Computed values

RPBE predicts that the (111) surface of Au3Cu (Pm-3m) (9.2 Å film) has a work function of 4.8 eV.

vdW-DF-cx predicts that NiPt(112̄0) (P6̄m2, #187) (8.0 Å film) has a work function of 5.0 eV.

r2SCAN+D3(BJ) gives a nanosheet of YZrCl₂ (R3m, #160) (2 layers) (remark: doubtful) a work function of 4.9 eV.

GGA-PBEsol gives rutile IrO₂(0 0 1) (9.5 Å film) a work function of 5.0 eV.

LDA gives a (101̄0)-oriented slab of Ti (about 13 Å thick) a work function of 3.9 eV.

r²SCAN gives a (101̄0)-oriented slab of MnPdGe (about 10 Å thick, with Pt for the outermost Pd) a work function of 4.7 eV.

GGA-PBEsol predicts that the (100) surface of WMoSi4 (C2/m) (4.1 Å film) has a work function of 4.7 eV.

r²SCAN gives W₃Ge₂Si₄(1 0 0) (Fmm2, #42) (6.9 Å film) a work function of 4.4 eV.

PW91 predicts that the (100) surface of Sc2Ni2Sn (P4/mbm) (7.1 Å film) has a work function of 2.8 eV.

GGA-PBE gives a (100) film of AgIn (about 12 Å thick ({101} on the underlying tetragonal axes), with Al for the outermost In) a work function of 4.4 eV.

GGA-PBEsol gives a (110)-oriented slab of Ta (about 14 Å thick, with Fe for the outermost Ta) a work function of 4.2 eV.

GGA-PBE gives Ta₂WSi₆(0 0 1) (C222, #21) (19.7 Å film) a work function of 4.1 eV.

r²SCAN gives a (001)-oriented slab of MnB (about 8 Å thick) (remark: doubtful) a work function of 4.5 eV.

r2SCAN+SOC predicts that Pt₃Se₂Te₄(0 1 0) (Cm, #8) (7.9 Å film) has a work function of 4.9 eV.

GGA-PBE predicts that the (100) surface of MgCuP (Pnma) (12.9 Å film) has a work function of 2.5 eV.

GGA-PBEsol predicts that FeB(0 0 1) (Pnma, #62) (4.0 Å film) has a work function of 4.9 eV. As measured, FeB (Pnma) has a work function of 3.6 eV.

GGA-PBE gives ordered Pt₂Ge₀.₅Si₀.₅(0 1 0) (C2/m, #12) (4.0 Å film) a work function of 5.2 eV.

GGA-PBE predicts that GdEuO₂(112̄0) (R3m, #160) (3.8 Å film) has a work function of 2.7 eV.

GGA-PBEsol predicts that VCoSi(1 0 0) (Pnma, #62) (8.9 Å film) has a work function of 4.9 eV.

GGA-PBE gives RuIr(101̄1) (P3̄m1, #164) (9.1 Å film) a work function of 4.7 eV.

r²SCAN predicts that a (111)-oriented slab of In (about 8 Å thick, with Nb for the outermost In) has a work function of 4.0 eV.

GGA-PBE predicts that orthorhombic PtSi(1 0 0) (11.3 Å film) has a work function of 5.0 eV. In experiments on PtSi (Pnma), the work function is 5.4 eV (approximate mid-value of reported values).

GGA-PBE predicts that Al₂CoCu(1 1 0) (P4/mmm, #123) (6.0 Å film) has a work function of 4.7 eV.

GGA-PBE gives a (101̄0)-oriented slab of Fe₂Ni (about 10 Å thick ({211} on the underlying cubic axes), with Ru for the outermost Fe) a work function of 4.6 eV.